DFT results

GGA-PBEsol predicts that Ni7RuSi12 in C222 has a volume of 12.6 Å³ per atom.
PET-OMat-S (machine-learned potential) gives CoPt4Zn in P4/mmm a volume of 14.6 Å³ per atom.